Pbca HfO2(010) on I41/a BaMoO4(101)
functional: r²SCAN+rVV10 with HSE06 band edges
valence band lineup (HfO$_2$ measured from BaMoO$_4$): 1.19 eV
conduction band lineup (HfO$_2$ measured from BaMoO$_4$): 1.67 eV

InSe/Cu$_2$WS$_4$ vdW heterojunction
functional: r²SCAN+rVV10 with HSE06 band edges
conduction band lineup (InSe measured from Cu$_2$WS$_4$): -0.221 eV

Pnma LaFeO$_3$(100)/F$\bar{4}$3m GaAs(110)
functional: r²SCAN+rVV10 with HSE06 band edges
valence band lineup (LaFeO$_3$ measured from GaAs): -2.70 eV
conduction band lineup (LaFeO$_3$ measured from GaAs): -0.349 eV

Fm$\bar{3}$m CaF$_2$(111) covered by P6$_3$/mmc Ti(0001)
functional: r²SCAN+rVV10 with HSE06 band edges
remark: this method failed a lab check: a barrier's change between two metals on one substrate
n-type barrier height: 2.14 eV
p-type barrier height: 7.36 eV